{"compound": "rhombohedral HAsTe3", "space_group": "R-3", "method": "LDA", "enthalpy of formation [eV per atom]": 0.2}
{"compound": "trigonal MgCd2Zn5Te8", "space_group": "P3m1", "method": "PET-MAD-S 1.6 (machine-learned potential)", "enthalpy of formation [eV per atom]": -0.6}
{"compound": "trigonal Cs4BiTaF12", "space_group": "P-3m1", "method": "PBE", "enthalpy of formation [eV per atom]": -3.0}
{"compound": "cubic KMn7O12", "space_group": "Im-3", "method": "PBE+U", "enthalpy of formation [eV per atom]": -1.9}